DFT results

compound, case, method, remark, result
bare Ru(0001), "reaction Hf(OtBu)4 → C16H35HfO4* + H* (by C-H scission; Hf(OtBu)4 = tetrakis(tert-butoxo)hafnium), 1.57 nm² cell, gas at 10 Pa", transition-state theory on rev-vdW-DF2//r2SCAN+rVV10, this method missed its lab check on sticking probabilities; assumes that the H is carried off; with estimated vibrations, "log10 of the net rate per site in s⁻¹, ignoring competing reactions (150 °C) 4.1; log10 of the net rate per site in s⁻¹, ignoring competing reactions (250 °C) 4.0; log10 of the net rate per site in s⁻¹, ignoring competing reactions (350 °C) 4.0; log10 of the net rate per site in s⁻¹, ignoring competing reactions (450 °C) 4.0"
α-cristobalite SiO2(101) with 4.9 single silanols per nm², "band of the antisymmetric Si-O stretch of O bonded to two Si (one mode per cell) at the reacting site after the step O-H* + SiPh(OMe)3 → O-SiPh(OMe)2* + MeOH, 1.6 nm² cell", DFT-PBEsol, such values missed their lab check in r2SCAN+rVV10; the product may have lower forms, harmonic wavenumber 1134 cm-1
"amorphous WO3, OH coverage 4.1 nm⁻² (native WOx model)", "reaction Hacac → acac* + H* (by O-H scission; Hacac = acetylacetone (enol)), at a gas pressure of 10 Pa, in a 1.46 nm² simulation cell", transition-state theory on r2SCAN+rVV10, "this method missed its lab check on sticking probabilities; from a constrained structure, not a true saddle; one patch of a glass that a learned potential made; with estimated vibrations", "Arrhenius activation energy of the reaction from the adsorbed state (250 °C) 0.70 eV; log10 of the prefactor of the reaction from the adsorbed state in s⁻¹ (250 °C) 13.0; log10 of the rate constant of the reaction from the adsorbed state in s⁻¹ (250 °C) 6.2; log10 of the reverse rate constant in s⁻¹ (250 °C) 4.2; log10 of the forward rate per site in s⁻¹, ignoring the reverse reaction (250 °C) 1.4"
wurtzite AlN, "C interstitial (C_i), charge state -2, Cs symmetry", PBEsol at r2SCAN's lattice, -, bond length C-N (at the defect) 1.524 Å
amorphous In-Ga-Zn oxide (In:Ga:Zn = 1:4:1), "O atom (bonded to 1 In and 2 Ga; 3.50 Å from the defect) at interstitial H (charge +1; as a hydroxyl; nearest metals Ga at 2.5 Å, Ga at 2.5 Å, Ga at 2.7 Å, Ga at 2.7 Å and Ga at 2.8 Å)", DFT-r2SCAN, "not checked against measurements; a learned potential made the glass; without the cell's charged background, about 0.2 eV higher per unit of positive charge; with the core hole its sign may differ", initial-state O 1s binding-energy shift (relative to its element's mean in the defect-free film) 0.06 eV; initial-state O 1s binding-energy shift (relative to the same atom without the defect) 0.07 eV
"aqueous cleavage of the Si-H bond of Si-H at a corner of a ten-atom cage cut from silicon and capped with H, as on a (111) face (a cluster model of silicon) by F⁻", "3 added explicit waters, c(etchant) = 1 mol/L, along the associative path", ωB97M-V/C-PCM//B3LYP-D4, this method missed its lab check, "Gibbs energy of the reactant complex relative to the separated reactants (25 °C) 40.6 kJ/mol; Gibbs energy of the first transition state relative to the separated reactants (Si-F forms, 25 °C) 54.1 kJ/mol; Gibbs energy of the first intermediate relative to the separated reactants (adduct, 25 °C) 50.2 kJ/mol; Gibbs energy of the second transition state relative to the separated reactants (Si-H breaks, 25 °C) 141.2 kJ/mol; Gibbs energy of the second intermediate relative to the separated reactants (with the bond broken and a new group on the center, 25 °C) 131.0 kJ/mol; Gibbs energy of the third transition state relative to the separated reactants (2 H transfers, 25 °C) 137.2 kJ/mol"
a-InGaZnO4 (cooling rate 3 K/ps), "O atom (bonded to 2 Ga and 1 Zn; 3.24 Å from the defect) at an O vacancy holding one H (charge -1; as H on metal; the missing O was bonded to 1 In, 1 Ga and 2 Zn; nearest metals Ga at 1.7 Å, Zn at 1.9 Å, In at 2.4 Å, Zn at 2.5 Å and Ga at 3.5 Å)", DFT-r2SCAN, "such values missed their lab check; a learned potential made the glass; it may ionize in a larger cell; metals trap two of the electrons, and in HSE06 such forms are almost never as stable as charge +1", quadrupole coupling C_Q of ¹⁷O 4.35 MHz; field-gradient asymmetry η 0.43
amorphous In-Ga-Zn-O (In:Ga:Zn = 1:3:2), "In atom (bonded to 6 O at 2.06 to 2.43 Å), quenched structure 4, no defects", LAK on r2SCAN geometries, "such values missed their lab check, which had only other elements; a learned potential made the glass", quadrupole coupling C_Q of ¹¹⁵In -271 MHz